Relaxed structures from a DFT study of W(NtBu)2(NMe2)2 adsorbed on Si(100)-(2×1), with one NH2 and one H on each dimer, and every NH2 on the same side of the row

They can include metastable forms and reference structures, such as a clean host or a free molecule. Learned potentials proposed many of the starting structures, and made any amorphous part.

A slab (C12H86N12Si112W), relaxed in r2SCAN+rVV10 with the first 64 atoms held:
223
Lattice="15.3747 0 0 0 15.3747 0 0 0 35" pbc="T T F"
H 1.139 0 5.006
H 2.704 0 5.006
H 4.983 0 5.006
H 6.548 0 5.006
H 8.827 0 5.006
H 10.392 0 5.006
H 12.671 0 5.006
H 14.235 0 5.006
H 1.137 3.844 5
H 2.707 3.844 5
H 4.98 3.844 5
H 6.551 3.844 5
H 8.824 3.844 5
H 10.395 3.844 5
H 12.668 3.844 5
H 14.238 3.844 5
H 1.139 7.687 5.006
H 2.704 7.687 5.006
H 4.983 7.687 5.006
H 6.548 7.687 5.006
H 8.827 7.687 5.006
H 10.392 7.687 5.006
H 12.671 7.687 5.006
H 14.235 7.687 5.006
H 1.137 11.531 5
H 2.707 11.531 5
H 4.98 11.531 5
H 6.551 11.531 5
H 8.824 11.531 5
H 10.395 11.531 5
H 12.668 11.531 5
H 14.238 11.531 5
Si 0 0 5.928
Si 3.844 0 5.928
Si 7.687 0 5.928
Si 11.531 0 5.928
Si 0 3.844 5.928
Si 3.844 3.844 5.928
Si 7.687 3.844 5.928
Si 11.531 3.844 5.928
Si 0 7.687 5.928
Si 3.844 7.687 5.928
Si 7.687 7.687 5.928
Si 11.531 7.687 5.928
Si 0 11.531 5.928
Si 3.844 11.531 5.928
Si 7.687 11.531 5.928
Si 11.531 11.531 5.928
Si 0 1.922 7.287
Si 3.844 1.922 7.287
Si 7.687 1.922 7.287
Si 11.531 1.922 7.287
Si 0 5.766 7.287
Si 3.844 5.766 7.287
Si 7.687 5.766 7.287
Si 11.531 5.766 7.287
Si 0 9.609 7.287
Si 3.844 9.609 7.287
Si 7.687 9.609 7.287
Si 11.531 9.609 7.287
Si 0 13.453 7.287
Si 3.844 13.453 7.287
Si 7.687 13.453 7.287
Si 11.531 13.453 7.287
Si 1.921 1.956 8.642
Si 5.768 1.955 8.648
Si 9.607 1.955 8.647
Si 13.454 1.955 8.643
Si 1.921 5.735 8.642
Si 5.768 5.733 8.646
Si 9.607 5.733 8.646
Si 13.454 5.735 8.642
Si 1.921 9.64 8.643
Si 5.767 9.641 8.647
Si 9.609 9.641 8.645
Si 13.454 9.642 8.645
Si 1.919 13.418 8.64
Si 5.769 13.422 8.646
Si 9.606 13.425 8.646
Si 13.455 13.418 8.641
Si 5.776 0.001 9.926
Si 9.6 0.003 9.928
Si 1.922 7.688 9.921
Si 5.768 7.686 9.924
Si 9.607 7.686 9.923
Si 13.454 7.688 9.921
Si 1.915 15.373 9.91
Si 13.458 15.372 9.913
Si 1.921 3.847 10.08
Si 5.773 3.845 10.088
Si 9.602 3.845 10.088
Si 13.454 3.846 10.08
Si 1.918 11.53 10.079
Si 5.766 11.533 10.085
Si 9.609 11.533 10.082
Si 13.454 11.532 10.083
Si 0.001 7.684 11.239
Si 3.843 7.682 11.239
Si 7.688 7.679 11.247
Si 11.532 7.683 11.238
Si 0 15.371 11.24
Si 3.838 15.357 11.215
Si 11.536 15.363 11.222
Si 7.687 0.006 11.271
Si 0 3.838 11.481
Si 3.845 3.843 11.474
Si 7.687 3.831 11.506
Si 11.53 3.839 11.474
Si 0 11.525 11.485
Si 3.837 11.519 11.475
Si 7.69 11.525 11.484
Si 11.532 11.522 11.48
Si 0.015 1.814 12.731
Si 3.847 1.803 12.685
Si 11.553 1.805 12.699
Si -0.001 5.864 12.728
Si 3.845 5.865 12.73
Si 7.685 5.863 12.745
Si 11.531 5.863 12.725
Si 0.021 9.499 12.732
Si 3.863 9.5 12.727
Si 7.709 9.501 12.729
Si 11.553 9.499 12.729
Si 3.839 13.548 12.709
Si 7.686 13.546 12.743
Si 0 13.554 12.732
Si 11.535 13.551 12.718
Si 7.696 1.817 12.786
Si 1.921 6.483 13.941
Si 5.758 6.494 13.949
Si 9.614 6.489 13.944
Si 13.45 6.483 13.941
Si 1.927 14.175 13.938
Si 5.75 14.171 13.927
Si 9.619 14.164 13.946
Si 13.448 14.178 13.941
Si 1.955 1.217 13.958
Si 5.734 1.239 13.972
Si 9.665 1.208 13.976
Si 13.472 1.221 13.967
Si 1.953 8.9 13.973
Si 5.794 8.906 13.969
Si 9.64 8.905 13.972
Si 13.482 8.899 13.973
H 1.922 5.946 15.341
H 13.449 5.945 15.34
H 9.643 5.962 15.345
H 1.936 13.643 15.34
H 5.706 13.59 15.308
H 9.654 13.61 15.338
H 13.443 13.642 15.34
H 5.737 5.984 15.354
N 5.552 2.006 15.509
N 2.129 1.816 15.596
N 9.96 1.821 15.579
N 13.591 1.803 15.607
H 10.218 2.799 15.623
N 2.084 9.47 15.616
N 5.923 9.477 15.614
N 9.769 9.477 15.615
N 13.612 9.467 15.617
H 2.252 2.819 15.67
H 13.88 2.767 15.718
H 2.344 10.441 15.73
H 10.033 10.448 15.727
H 13.864 10.441 15.732
H 6.16 10.456 15.723
H 4.634 1.913 15.932
H 7.512 4.241 15.996
H 1.397 1.537 16.239
H 12.78 1.635 16.191
H 6.271 1.952 16.221
H 1.294 9.269 16.218
H 5.137 9.262 16.215
H 8.975 9.283 16.213
H 12.824 9.259 16.219
H 7.485 15.019 16.239
H 9.345 1.614 16.357
C 7.867 4.385 17.027
H 8.907 4.071 17.091
H 5.206 4.196 17.133
H 7.816 5.461 17.24
C 7.78 14.925 17.296
H 5.12 15.222 17.349
H 8.84 15.158 17.383
H 11.432 3.114 17.625
H 7.638 13.87 17.57
H 11.261 0.582 17.716
N 7.056 3.642 17.975
C 5.723 4.211 18.101
N 6.991 0.412 18.154
C 5.632 15.294 18.317
H 5.78 5.256 18.435
C 11.504 3.144 18.714
C 11.368 0.638 18.802
H 5.131 3.65 18.824
H 5.637 14.293 18.769
N 9.386 2.007 18.927
H 5.058 0.584 18.961
W 7.619 2.07 19.005
H 12.561 3.125 18.991
H 12.429 0.576 19.053
H 11.068 4.081 19.062
H 10.855 15.157 19.244
C 10.766 1.948 19.329
N 6.849 2.167 20.592
C 10.874 1.998 20.854
H 11.92 1.954 21.168
H 10.431 2.92 21.234
H 10.34 1.154 21.294
H 4.426 2.791 21.487
H 5.511 4.168 21.735
H 5.267 0.433 21.848
C 6.466 2.236 21.972
C 5.253 3.169 22.09
H 6.942 0.156 22.345
C 6.089 0.828 22.447
H 7.919 3.767 22.456
H 8.484 2.116 22.746
C 7.622 2.78 22.816
H 4.922 3.241 23.128
H 5.779 0.846 23.495
H 7.328 2.862 23.864

A slab (C12H86N12Si112W), relaxed in r2SCAN+rVV10 with the first 64 atoms held:
223
Lattice="15.3747 0 0 0 15.3747 0 0 0 35" pbc="T T F"
H 1.139 0 5.006
H 2.704 0 5.006
H 4.983 0 5.006
H 6.548 0 5.006
H 8.827 0 5.006
H 10.392 0 5.006
H 12.671 0 5.006
H 14.235 0 5.006
H 1.137 3.844 5
H 2.707 3.844 5
H 4.98 3.844 5
H 6.551 3.844 5
H 8.824 3.844 5
H 10.395 3.844 5
H 12.668 3.844 5
H 14.238 3.844 5
H 1.139 7.687 5.006
H 2.704 7.687 5.006
H 4.983 7.687 5.006
H 6.548 7.687 5.006
H 8.827 7.687 5.006
H 10.392 7.687 5.006
H 12.671 7.687 5.006
H 14.235 7.687 5.006
H 1.137 11.531 5
H 2.707 11.531 5
H 4.98 11.531 5
H 6.551 11.531 5
H 8.824 11.531 5
H 10.395 11.531 5
H 12.668 11.531 5
H 14.238 11.531 5
Si 0 0 5.928
Si 3.844 0 5.928
Si 7.687 0 5.928
Si 11.531 0 5.928
Si 0 3.844 5.928
Si 3.844 3.844 5.928
Si 7.687 3.844 5.928
Si 11.531 3.844 5.928
Si 0 7.687 5.928
Si 3.844 7.687 5.928
Si 7.687 7.687 5.928
Si 11.531 7.687 5.928
Si 0 11.531 5.928
Si 3.844 11.531 5.928
Si 7.687 11.531 5.928
Si 11.531 11.531 5.928
Si 0 1.922 7.287
Si 3.844 1.922 7.287
Si 7.687 1.922 7.287
Si 11.531 1.922 7.287
Si 0 5.766 7.287
Si 3.844 5.766 7.287
Si 7.687 5.766 7.287
Si 11.531 5.766 7.287
Si 0 9.609 7.287
Si 3.844 9.609 7.287
Si 7.687 9.609 7.287
Si 11.531 9.609 7.287
Si 0 13.453 7.287
Si 3.844 13.453 7.287
Si 7.687 13.453 7.287
Si 11.531 13.453 7.287
Si 1.921 1.954 8.645
Si 5.767 1.956 8.643
Si 9.608 1.953 8.644
Si 13.454 1.953 8.646
Si 1.919 5.739 8.646
Si 5.767 5.734 8.642
Si 9.606 5.73 8.64
Si 13.456 5.735 8.645
Si 1.92 9.643 8.647
Si 5.767 9.644 8.644
Si 9.608 9.643 8.643
Si 13.455 9.642 8.647
Si 1.921 13.421 8.645
Si 5.766 13.422 8.644
Si 9.608 13.423 8.642
Si 13.455 13.42 8.645
Si 1.921 -0.001 9.922
Si 5.769 0.002 9.918
Si 9.611 0 9.921
Si 1.909 7.692 9.929
Si 5.768 7.688 9.916
Si 9.599 7.684 9.911
Si 13.462 7.687 9.924
Si 13.456 15.373 9.924
Si 1.921 3.846 10.08
Si 5.77 3.846 10.081
Si 9.607 3.843 10.081
Si 13.452 3.845 10.083
Si 1.915 11.532 10.089
Si 5.765 11.533 10.083
Si 9.607 11.534 10.08
Si 13.462 11.532 10.088
Si 3.848 -0.001 11.234
Si 3.844 7.682 11.224
Si 7.685 7.686 11.244
Si 11.524 7.664 11.214
Si 0.002 15.365 11.246
Si 7.69 15.372 11.239
Si 11.533 15.368 11.241
Si 15.37 7.695 11.271
Si 0 3.837 11.48
Si 3.847 3.836 11.473
Si 7.689 3.839 11.486
Si 11.527 3.832 11.48
Si 0.002 11.519 11.508
Si 3.841 11.526 11.478
Si 7.686 11.525 11.484
Si 11.532 11.531 11.472
Si 0.02 1.815 12.726
Si 3.869 1.817 12.723
Si 7.711 1.812 12.731
Si 11.553 1.81 12.73
Si 3.852 5.864 12.709
Si 7.687 5.868 12.734
Si 11.532 5.86 12.718
Si 15.371 5.856 12.738
Si 3.856 9.494 12.711
Si 7.698 9.503 12.738
Si 11.532 9.489 12.676
Si 11.535 13.55 12.731
Si 0.003 13.551 12.748
Si 3.848 13.555 12.721
Si 7.689 13.553 12.728
Si 0.009 9.505 12.787
Si 1.934 6.466 13.931
Si 5.76 6.491 13.94
Si 9.615 6.489 13.94
Si 13.445 6.49 13.935
Si 1.935 14.192 13.937
Si 5.765 14.174 13.94
Si 9.611 14.169 13.942
Si 1.955 1.229 13.963
Si 5.796 1.215 13.971
Si 9.642 1.212 13.974
Si 13.485 1.213 13.972
Si 1.969 8.884 13.989
Si 5.776 8.909 13.97
Si 9.643 8.905 13.957
Si 13.416 8.926 13.964
Si 13.449 14.174 13.953
H 1.969 5.901 15.319
H 5.749 5.95 15.338
H 13.41 5.931 15.327
H 9.621 5.962 15.344
H 5.761 13.637 15.339
H 9.61 13.631 15.341
H 1.977 13.687 15.343
H 13.425 13.656 15.355
N 13.182 9.689 15.5
N 2.081 1.802 15.607
N 5.922 1.786 15.615
N 9.771 1.781 15.617
N 13.62 1.786 15.616
N 2.2 9.443 15.621
N 5.86 9.496 15.61
N 9.832 9.501 15.594
H 2.345 2.773 15.717
H 6.179 2.758 15.728
H 10.035 2.752 15.732
H 13.846 2.767 15.724
H 2.384 10.434 15.72
H 6.189 10.446 15.726
H 9.917 10.508 15.68
H 12.246 9.586 15.879
H 0.4 11.944 15.937
H 1.28 1.612 16.198
H 5.129 1.584 16.213
H 8.982 1.581 16.219
H 12.84 1.562 16.223
H 5.013 9.37 16.154
H 13.863 9.617 16.244
H 1.541 9.167 16.346
H 9.139 9.182 16.261
H 0.159 7.084 16.436
H 14.333 11.768 16.944
C 15.365 12.109 16.944
H 0.003 13.193 17.124
H 2.662 11.995 17.21
H 14.148 7.676 17.375
H 2.439 7.27 17.511
C 15.154 7.269 17.451
H 11.854 11.14 17.508
H 11.682 8.606 17.859
H 15.097 6.293 17.953
N 0.768 11.417 17.958
C 2.076 12.018 18.14
N 0.651 8.173 18.183
C 1.948 7.564 18.447
H 1.981 13.075 18.427
C 11.749 11.263 18.587
H 10.687 11.365 18.826
C 11.624 8.775 18.936
N 13.735 9.945 18.948
H 2.638 11.496 18.913
H 12.26 12.183 18.875
H 2.603 8.262 18.967
W 0.125 9.887 19.008
H 1.835 6.665 19.069
H 10.569 8.836 19.215
C 12.353 10.065 19.331
H 12.07 7.919 19.447
N 0.907 9.979 20.588
C 12.241 10.282 20.841
H 11.195 10.388 21.137
H 12.782 11.182 21.134
H 12.671 9.434 21.377
H 3.136 11.099 21.521
H 2.878 8.596 21.712
H 1.758 12.163 21.847
C 1.289 10.051 21.968
C 2.249 11.234 22.143
H 1.327 7.897 22.201
C 2 8.744 22.343
H 14.914 11.166 22.585
H 14.741 9.412 22.729
C 0.058 10.245 22.856
H 2.565 11.322 23.184
H 2.321 8.767 23.387
H 0.347 10.302 23.908

A slab (C12H86N12Si112W), relaxed in r2SCAN+rVV10 with the first 64 atoms held:
223
Lattice="15.3747 0 0 0 15.3747 0 0 0 35" pbc="T T F"
H 1.139 0 5.006
H 2.704 0 5.006
H 4.983 0 5.006
H 6.548 0 5.006
H 8.827 0 5.006
H 10.392 0 5.006
H 12.671 0 5.006
H 14.235 0 5.006
H 1.137 3.844 5
H 2.707 3.844 5
H 4.98 3.844 5
H 6.551 3.844 5
H 8.824 3.844 5
H 10.395 3.844 5
H 12.668 3.844 5
H 14.238 3.844 5
H 1.139 7.687 5.006
H 2.704 7.687 5.006
H 4.983 7.687 5.006
H 6.548 7.687 5.006
H 8.827 7.687 5.006
H 10.392 7.687 5.006
H 12.671 7.687 5.006
H 14.235 7.687 5.006
H 1.137 11.531 5
H 2.707 11.531 5
H 4.98 11.531 5
H 6.551 11.531 5
H 8.824 11.531 5
H 10.395 11.531 5
H 12.668 11.531 5
H 14.238 11.531 5
Si 0 0 5.928
Si 3.844 0 5.928
Si 7.687 0 5.928
Si 11.531 0 5.928
Si 0 3.844 5.928
Si 3.844 3.844 5.928
Si 7.687 3.844 5.928
Si 11.531 3.844 5.928
Si 0 7.687 5.928
Si 3.844 7.687 5.928
Si 7.687 7.687 5.928
Si 11.531 7.687 5.928
Si 0 11.531 5.928
Si 3.844 11.531 5.928
Si 7.687 11.531 5.928
Si 11.531 11.531 5.928
Si 0 1.922 7.287
Si 3.844 1.922 7.287
Si 7.687 1.922 7.287
Si 11.531 1.922 7.287
Si 0 5.766 7.287
Si 3.844 5.766 7.287
Si 7.687 5.766 7.287
Si 11.531 5.766 7.287
Si 0 9.609 7.287
Si 3.844 9.609 7.287
Si 7.687 9.609 7.287
Si 11.531 9.609 7.287
Si 0 13.453 7.287
Si 3.844 13.453 7.287
Si 7.687 13.453 7.287
Si 11.531 13.453 7.287
Si 1.922 1.953 8.644
Si 5.767 1.957 8.644
Si 9.608 1.953 8.642
Si 13.454 1.952 8.646
Si 1.921 5.738 8.645
Si 5.766 5.736 8.644
Si 9.607 5.733 8.641
Si 13.454 5.733 8.642
Si 1.921 9.643 8.647
Si 5.766 9.644 8.645
Si 9.608 9.643 8.643
Si 13.454 9.642 8.646
Si 1.921 13.42 8.646
Si 5.766 13.421 8.645
Si 9.609 13.421 8.644
Si 13.454 13.42 8.645
Si 1.921 -0.001 9.922
Si 5.768 0.002 9.919
Si 9.609 0 9.919
Si 1.917 7.691 9.927
Si 5.766 7.69 9.922
Si 9.603 7.687 9.914
Si 13.457 7.685 9.92
Si 13.455 15.372 9.923
Si 1.923 3.845 10.078
Si 5.767 3.847 10.082
Si 9.605 3.843 10.077
Si 13.453 3.844 10.081
Si 1.918 11.532 10.09
Si 5.764 11.532 10.085
Si 9.609 11.532 10.084
Si 13.458 11.532 10.087
Si 3.847 0 11.235
Si 3.844 7.691 11.238
Si 7.688 7.685 11.242
Si 11.526 7.673 11.222
Si 0.002 15.363 11.246
Si 7.688 15.371 11.239
Si 11.53 15.369 11.237
Si 15.371 7.684 11.253
Si 0.003 3.835 11.476
Si 3.844 3.838 11.477
Si 7.688 3.838 11.483
Si 11.524 3.832 11.473
Si -0.001 11.521 11.5
Si 3.842 11.523 11.485
Si 7.687 11.524 11.485
Si 11.533 11.527 11.48
Si 0.021 1.814 12.724
Si 3.867 1.816 12.726
Si 7.709 1.812 12.73
Si 11.55 1.813 12.724
Si -0.001 5.854 12.731
Si 3.847 5.867 12.718
Si 7.689 5.865 12.731
Si 11.527 5.858 12.71
Si 3.855 9.501 12.739
Si 7.704 9.5 12.737
Si 11.541 9.489 12.702
Si -0.001 13.549 12.748
Si 3.846 13.555 12.721
Si 7.687 13.552 12.73
Si 11.532 13.553 12.728
Si 0.003 9.495 12.754
Si 1.927 6.473 13.94
Si 5.762 6.483 13.94
Si 9.615 6.484 13.94
Si 13.443 6.474 13.922
Si 1.932 14.185 13.939
Si 5.763 14.173 13.941
Si 9.609 14.172 13.942
Si 13.445 14.185 13.946
Si 1.953 1.224 13.966
Si 5.795 1.215 13.972
Si 9.641 1.214 13.971
Si 13.482 1.223 13.964
Si 1.94 8.89 13.982
Si 5.79 8.898 13.978
Si 9.644 8.9 13.967
Si 13.441 8.91 13.97
H 1.958 5.921 15.332
H 5.756 5.945 15.34
H 9.623 5.947 15.34
H 13.408 5.9 15.304
H 5.758 13.636 15.341
H 9.611 13.636 15.341
H 1.976 13.67 15.342
H 13.417 13.679 15.352
N 13.32 9.657 15.526
N 2.077 1.799 15.61
N 5.924 1.786 15.616
N 9.773 1.787 15.614
N 13.609 1.799 15.609
N 5.931 9.45 15.627
N 2.076 9.46 15.622
N 9.819 9.491 15.604
H 2.343 2.77 15.72
H 6.174 2.76 15.727
H 10.028 2.761 15.723
H 13.842 2.779 15.71
H 6.148 10.432 15.747
H 9.986 10.487 15.686
H 2.116 10.462 15.756
H 12.433 9.549 16.003
H 15.373 12.153 16.059
H 1.276 1.61 16.202
H 5.134 1.58 16.216
H 8.983 1.586 16.215
H 12.817 1.59 16.206
H 5.151 9.22 16.232
H 9.071 9.238 16.241
H 14.082 9.623 16.192
H 1.479 9.063 16.337
H 15.132 7.433 16.538
H 13.072 11.756 16.91
C 0.247 12.387 17.106
H 15.335 5.8 17.175
H 3.798 10.837 17.317
H 1.314 12.236 17.261
H 0.025 13.454 17.254
C 0.056 6.861 17.421
H 12.762 7.517 17.418
H 1.103 7.073 17.646
H 3.338 8.36 17.651
C 13.43 11.827 17.944
N 14.859 11.564 18.02
H 12.922 5.883 18.081
C 13.076 6.945 18.292
H 13.206 12.836 18.317
C 4.075 10.913 18.369
H 5.152 10.75 18.458
C 14.548 7.227 18.617
H 12.873 11.11 18.551
C 3.625 8.464 18.699
H 3.847 11.923 18.715
H 4.693 8.253 18.793
N 14.705 8.625 18.916
H 12.443 7.227 19.136
N 1.903 10.155 19.085
C 3.308 9.877 19.2
W 0.144 10.169 19.232
H 3.073 7.725 19.285
H 14.855 5.339 19.653
C 14.98 6.408 19.84
H 0.654 6.605 20.07
H 14.382 6.68 20.711
C 3.706 10.006 20.677
H 4.772 9.81 20.806
H 3.488 11.012 21.04
N 15.024 10.636 21.069
H 0.998 12.251 21.064
H 3.142 9.292 21.28
H 13.613 9.131 21.413
C 0.335 11.722 21.749
C 14.119 9.928 21.953
H 14.987 12.444 22.149
H 13.363 10.612 22.36
H 0.937 11.347 22.588
H 14.66 9.491 22.804

A slab (C12H86N12Si112W), relaxed in r2SCAN+rVV10 with the first 64 atoms held:
223
Lattice="15.3747 0 0 0 15.3747 0 0 0 35" pbc="T T F"
H 1.139 0 5.006
H 2.704 0 5.006
H 4.983 0 5.006
H 6.548 0 5.006
H 8.827 0 5.006
H 10.392 0 5.006
H 12.671 0 5.006
H 14.235 0 5.006
H 1.137 3.844 5
H 2.707 3.844 5
H 4.98 3.844 5
H 6.551 3.844 5
H 8.824 3.844 5
H 10.395 3.844 5
H 12.668 3.844 5
H 14.238 3.844 5
H 1.139 7.687 5.006
H 2.704 7.687 5.006
H 4.983 7.687 5.006
H 6.548 7.687 5.006
H 8.827 7.687 5.006
H 10.392 7.687 5.006
H 12.671 7.687 5.006
H 14.235 7.687 5.006
H 1.137 11.531 5
H 2.707 11.531 5
H 4.98 11.531 5
H 6.551 11.531 5
H 8.824 11.531 5
H 10.395 11.531 5
H 12.668 11.531 5
H 14.238 11.531 5
Si 0 0 5.928
Si 3.844 0 5.928
Si 7.687 0 5.928
Si 11.531 0 5.928
Si 0 3.844 5.928
Si 3.844 3.844 5.928
Si 7.687 3.844 5.928
Si 11.531 3.844 5.928
Si 0 7.687 5.928
Si 3.844 7.687 5.928
Si 7.687 7.687 5.928
Si 11.531 7.687 5.928
Si 0 11.531 5.928
Si 3.844 11.531 5.928
Si 7.687 11.531 5.928
Si 11.531 11.531 5.928
Si 0 1.922 7.287
Si 3.844 1.922 7.287
Si 7.687 1.922 7.287
Si 11.531 1.922 7.287
Si 0 5.766 7.287
Si 3.844 5.766 7.287
Si 7.687 5.766 7.287
Si 11.531 5.766 7.287
Si 0 9.609 7.287
Si 3.844 9.609 7.287
Si 7.687 9.609 7.287
Si 11.531 9.609 7.287
Si 0 13.453 7.287
Si 3.844 13.453 7.287
Si 7.687 13.453 7.287
Si 11.531 13.453 7.287
Si 1.923 1.956 8.647
Si 5.764 1.956 8.648
Si 9.61 1.955 8.644
Si 13.453 1.955 8.644
Si 1.924 5.732 8.646
Si 5.764 5.733 8.646
Si 9.61 5.734 8.643
Si 13.452 5.734 8.643
Si 1.922 9.64 8.644
Si 5.765 9.639 8.645
Si 9.611 9.642 8.642
Si 13.451 9.643 8.642
Si 1.924 13.425 8.645
Si 5.763 13.425 8.645
Si 9.611 13.42 8.641
Si 13.451 13.421 8.642
Si 1.931 0.003 9.926
Si 5.757 0.004 9.927
Si 9.615 -0.002 9.916
Si 13.449 -0.001 9.918
Si 1.924 7.686 9.923
Si 5.763 7.685 9.924
Si 9.611 7.688 9.918
Si 13.451 7.689 9.918
Si 1.93 3.844 10.091
Si 5.758 3.845 10.09
Si 9.61 3.845 10.083
Si 13.452 3.845 10.083
Si 1.919 11.532 10.078
Si 5.766 11.532 10.077
Si 9.613 11.531 10.079
Si 13.449 11.532 10.079
Si 3.843 7.677 11.249
Si 7.69 7.683 11.235
Si 11.531 7.684 11.239
Si 15.372 7.685 11.233
Si -0.001 15.358 11.227
Si 7.691 15.364 11.225
Si 11.532 15.373 11.244
Si 3.844 0.011 11.266
Si 0.002 3.84 11.479
Si 3.845 3.833 11.511
Si 7.685 3.837 11.478
Si 11.531 3.836 11.486
Si 3.843 11.522 11.471
Si 7.691 11.52 11.472
Si 11.531 11.525 11.483
Si 15.369 11.523 11.475
Si 0.012 1.804 12.703
Si 7.708 1.804 12.707
Si 11.549 1.814 12.741
Si 7.688 5.865 12.722
Si 11.529 5.865 12.729
Si 15.371 5.868 12.722
Si 0.016 9.503 12.722
Si 3.863 9.505 12.723
Si 7.711 9.501 12.723
Si 11.551 9.5 12.73
Si 0.002 13.546 12.723
Si 3.839 13.54 12.721
Si 7.695 13.545 12.713
Si 11.531 13.552 12.731
Si 3.864 1.818 12.789
Si 3.839 5.865 12.754
Si 1.903 6.505 13.943
Si 5.775 6.502 13.938
Si 9.605 6.484 13.941
Si 13.451 6.486 13.94
Si 5.767 14.145 13.921
Si 1.923 14.172 13.932
Si 9.605 14.174 13.939
Si 13.457 14.17 13.941
Si 1.909 1.229 13.976
Si 5.827 1.181 13.984
Si 9.626 1.216 13.968
Si 13.49 1.212 13.968
Si 1.947 8.915 13.962
Si 5.796 8.915 13.963
Si 9.637 8.9 13.972
Si 13.483 8.902 13.97
H 9.603 5.947 15.341
H 13.456 5.949 15.339
H 5.823 5.997 15.344
H 1.915 13.622 15.328
H 5.776 13.597 15.317
H 9.599 13.636 15.338
H 13.459 13.637 15.342
H 1.851 6.011 15.351
N 1.766 1.96 15.538
N 6.091 1.659 15.63
N 9.706 1.791 15.613
N 13.664 1.796 15.608
N 2.076 9.485 15.607
N 5.925 9.487 15.608
N 9.763 9.47 15.616
N 13.616 9.474 15.613
H 10.003 2.75 15.741
H 13.83 2.792 15.695
H 10.017 10.444 15.729
H 13.873 10.447 15.724
H 2.317 10.462 15.717
H 6.189 10.458 15.717
H 6.347 2.619 15.816
H 3.36 4.195 15.794
H 0.893 1.8 16.027
H 12.921 1.538 16.247
H 8.863 1.633 16.155
H 2.547 1.983 16.182
H 1.285 9.275 16.205
H 5.127 9.296 16.202
H 8.97 9.267 16.213
H 12.826 9.273 16.215
H 5.456 1.334 16.356
H 4.965 4.165 16.553
C 3.917 4.404 16.715
H 3.838 5.481 16.914
H 7.985 3.906 17.049
H 1.381 3.964 17.284
H 3.179 14.639 17.473
H 5.617 14.373 17.55
H 7.172 5.316 17.743
N 3.383 3.633 17.828
C 7.9 4.527 17.944
H 8.871 4.991 18.131
C 2.031 4.058 18.162
H 6.608 0.288 18.255
H 2.434 0.63 18.308
N 4.543 0.651 18.285
C 3.277 15.309 18.336
C 5.674 15.114 18.358
H 8.574 1.922 18.523
H 2.021 5.112 18.473
N 6.19 3.08 18.837
W 4.525 2.515 18.965
H 1.627 3.452 18.972
C 7.46 3.679 19.145
H 5.689 14.567 19.312
H 3.188 14.708 19.252
C 8.48 2.565 19.4
H 9.463 2.988 19.621
H 8.164 1.95 20.244
H 6.582 5.342 20.218
C 7.328 4.563 20.387
N 3.837 2.542 20.59
H 8.282 5.037 20.627
H 7.01 3.963 21.242
H 1.483 2.614 21.843
H 2.958 4.677 21.924
H 2.201 1.007 22.03
C 3.644 2.624 22.009
H 4.697 4.508 22.198
H 4.695 0.769 22.393
C 2.265 2.048 22.351
C 3.719 4.092 22.443
H 5.722 2.209 22.46
C 4.737 1.812 22.713
H 2.083 2.095 23.427
H 3.557 4.186 23.52
H 4.61 1.851 23.797
